Simulation summary

Formula  Case  Method  Remark  Isotropic component of the aluminum-27 hyperfine interaction [MHz]  ²⁷Al dipolar hyperfine coupling b (A_∥ = a_iso + 2b) [MHz]
AlN  W_{Al}, charge -1, spin 2, about Cs symmetry, nucleus: Al with 4 N at 1.85 to 1.91 Å, 3.07 Å from the atom with the most spin  r2SCAN on HSE06 geometries  sensitive to the k-mesh; the isotropic part lacks core polarization  8.91  0.79